First-principles data

polar o-phase (Pca21) Hf0.5Zr0.5O2 (010) film with 6 layers of metal ions and vacuum on both sides, polar c axis, alternating Hf and Zr planes, 1 O adsorbed as peroxide on each surface per 27 Å² cell; HSE06 on r2SCAN+rVV10 geometries (remark: not checked against measurements; the k-mesh can miss a band edge); E_vac − E_VBM at the surface with the higher E_vac: 8.17 eV; lower of the two faces' vacuum levels minus the valence band edge energy: 8.06 eV; EA (higher-vacuum-level surface): 2.89 eV; electron affinity of the surface with the lower vacuum level: 2.78 eV; computed electronic band gap (counting any surface states): 5.28 eV